LaOI [P4/nmm] | DFT-r2SCAN | high-frequency dielectric constant 4.43
orthorhombic Zn2(SeO3)Cl2 | DFT-r2SCAN | high-frequency dielectric constant 3.13
monoclinic Pb2SnF6 [No. 11] | DFT-r2SCAN | high-frequency dielectric constant 3.42
monoclinic NaNbB2O6 [No. 9] | DFT-r2SCAN | high-frequency dielectric constant 3.23
monoclinic AgPb2InS4 [No. 12] | DFT-r2SCAN | high-frequency dielectric constant 10.68 | frequency of the lowest Γ-point optical mode 22 1/cm | highest zone-centre vibrational frequency including the LO shift 271 1/cm | mean Born dynamical charge on In 4.30 e | maximum principal refractive index n_max 3.34
tetragonal Tl4SnS3 [No. 130] | DFT-r2SCAN | high-frequency dielectric constant 12.06
Ba3Ti2GeO9 [Cm] | DFT-r2SCAN | high-frequency dielectric constant 5.32 | frequency of the lowest Γ-point optical mode 77 1/cm | highest zone-centre vibrational frequency including the LO shift 737 1/cm | average polar-mode frequency ⟨ω⟩ 89 1/cm
orthorhombic NaTh2N3 [No. 71] | DFT-PBEsol | high-frequency dielectric constant 7.79 | frequency of the lowest Γ-point optical mode 104 1/cm | highest zone-centre vibrational frequency including the LO shift 577 1/cm | average polar-mode frequency ⟨ω⟩ 173 1/cm
LaOF [F-43m] | DFT-r2SCAN | high-frequency dielectric constant 3.54 | frequency of the lowest Γ-point optical mode 231 1/cm | highest zone-centre vibrational frequency including the LO shift 497 1/cm
cubic Sr2AuSb [No. 225] | DFT-HSE06 | high-frequency dielectric constant 18.09 | frequency of the lowest Γ-point optical mode 45 1/cm | highest zone-centre vibrational frequency including the LO shift 139 1/cm
CuAsCl [P-3m1] | DFT-r2SCAN | high-frequency dielectric constant 7.47 | frequency of the lowest Γ-point optical mode 42 1/cm | highest zone-centre vibrational frequency including the LO shift 332 1/cm | average polar-mode frequency ⟨ω⟩ 157 1/cm
cubic CuIn5S8 [No. 216] | DFT-r2SCAN | high-frequency dielectric constant 7.51 | wavenumber of the softest optical phonon 52 1/cm | highest zone-centre vibrational frequency including the LO shift 361 1/cm | maximum principal refractive index n_max 2.74 | mean Born dynamical charge on In 3.42 e
monoclinic thallium triiodide [No. 12] | DFT-r2SCAN | high-frequency dielectric constant 10.01
tetragonal PbScO2F [No. 123] | DFT-r2SCAN | high-frequency dielectric constant 5.79 | wavenumber of the softest optical phonon -185 1/cm | highest zone-centre vibrational frequency including the LO shift 634 1/cm | maximum principal refractive index n_max 2.46 | largest principal component of the Born dynamical charge on scandium 4.54 e
Li2PbGeS4 [P4122] | DFT-r2SCAN | high-frequency dielectric constant 11.90 | wavenumber of the softest optical phonon 40 1/cm | highest zone-centre vibrational frequency including the LO shift 339 1/cm | maximum principal refractive index n_max 3.65 | mean Born dynamical charge on Ge 5.68 e
K2Hg6S7 [P-421m] | DFT-r2SCAN | high-frequency dielectric constant 6.54 | wavenumber of the softest optical phonon 14 1/cm | highest zone-centre vibrational frequency including the LO shift 360 1/cm | frequency of K vibrating in phase with its periodic images 90 1/cm
K2TaSbO6 [Fm-3m] | DFT-r2SCAN | high-frequency dielectric constant 4.18 | frequency of the lowest Γ-point optical mode 155 1/cm | highest zone-centre vibrational frequency including the LO shift 887 1/cm
K2Pt3O4 [R-3m] | DFT-r2SCAN | high-frequency dielectric constant 4.48 | wavenumber of the softest optical phonon 55 1/cm | highest zone-centre vibrational frequency including the LO shift 602 1/cm | frequency of K vibrating in phase with its periodic images 103 1/cm
hexagonal zirconium diiodide [No. 194] | HSE06+D3 | high-frequency dielectric constant 11.60 | frequency of the lowest Γ-point optical mode 25 1/cm | highest zone-centre vibrational frequency including the LO shift 250 1/cm
MgNbC2O5 [C2/m] | DFT-r2SCAN | high-frequency dielectric constant 3.56
rhombohedral cesium dichlorobromide [No. 166] | DFT-r2SCAN | high-frequency dielectric constant 3.31
monoclinic CaLuO(BO3) [No. 11] | DFT-r2SCAN | high-frequency dielectric constant 3.19 | frequency of the lowest Γ-point optical mode 42 1/cm | highest zone-centre vibrational frequency including the LO shift 1478 1/cm
monoclinic K2CuBAs2 [No. 12] | DFT-r2SCAN | high-frequency dielectric constant 6.96
cubic K2LiAlF6 [No. 225] | DFT-r2SCAN | high-frequency dielectric constant 2.03 | frequency of the lowest Γ-point optical mode 125 1/cm | highest zone-centre vibrational frequency including the LO shift 653 1/cm
monoclinic Cs2Rb2MoO5 [No. 5] | DFT-r2SCAN | high-frequency dielectric constant 3.09 | frequency of the lowest Γ-point optical mode 48 1/cm | highest zone-centre vibrational frequency including the LO shift 806 1/cm
orthorhombic mercury(II) hydroxide fluoride [No. 31] | DFT-r2SCAN | high-frequency dielectric constant 4.13
LiPb2Br5 [I4/mcm] | DFT-r2SCAN | high-frequency dielectric constant 4.28
orthorhombic KHgScSe3 [No. 63] | DFT-r2SCAN | high-frequency dielectric constant 6.63
M-Nb2O5 [I4/mmm] | DFT-r2SCAN | high-frequency dielectric constant 4.80 | wavenumber of the softest optical phonon -84 1/cm | highest zone-centre vibrational frequency including the LO shift 1017 1/cm | maximum principal refractive index n_max 2.27 | largest principal component of the Born dynamical charge on niobium 10.25 e
tetragonal Nd8Ti8O19Se9 [No. 123] | DFT-r2SCAN | high-frequency dielectric constant 7.15 | wavenumber of the softest optical phonon -64 1/cm | highest zone-centre vibrational frequency including the LO shift 1017 1/cm | maximum principal refractive index n_max 2.78 | largest principal component of the Born dynamical charge on titanium 8.77 e
monoclinic ordered W0.5Mo0.5O3 [No. 7] | DFT-r2SCAN | high-frequency dielectric constant 5.50
monoclinic lithium metaphosphate [No. 9] | DFT-r2SCAN | high-frequency dielectric constant 2.12